DFT results

Formula & Symmetry & Case & Method & Remark & Result \\
\hline
Pt$_{3}$Tl$_{2}$ & P6$_{3}$/mmc, no. 194 & geometry optimized at the r²SCAN level & r²SCAN & - & ballistic conductance per unit area across the (0001) plane 0.0808 ×10¹⁵ S/m²; ballistic conductance per unit area across the (10$\bar{1}$0) plane 0.0929 ×10¹⁵ S/m²; ballistic conductance per unit area across the (11$\bar{2}$0) plane 0.0951 ×10¹⁵ S/m²; ballistic conductance per unit area across the (10$\bar{1}$1) plane 0.0984 ×10¹⁵ S/m² \\
diamond (C) & - & $\mathrm{As_{C}}$ defect, total magnetic moment 0 μB for q = +1 and 1 μB for q = 0 & HISS & such values missed their lab check & free-to-bound emission linewidth at 0 K (hole capture in charge state 0) 0.33 eV \\
cleavage of the Si–O bond by NH$_{3}$ in water for the Si(OSiH$_{3}$)$_{2}$F-OSiH$_{3}$ cluster model of SiO$_{2}$ & - & plus 3 explicit H2O, etchant conc. 1 M, proceeding associatively on a path other than the lowest found & r2SCAN-D4/SMD//B3LYP-D4 & this method missed its lab check; the vibrations don't confirm a saddle & Gibbs free energy barrier at 25 °C (largest rise from the reactants or any preceding minimum) 67.0 kJ/mol \\
TiCl4 adsorbed on fluorinated rutile GeO2(110), with 5.6 terminal F and 5.6 bridging F per nm² & - & coverage 0.93 per nm², intact & r2SCAN+rVV10 & not checked against measurements; depends on the slab's thickness & binding energy to the surface (negative if bound) -0.40 eV \\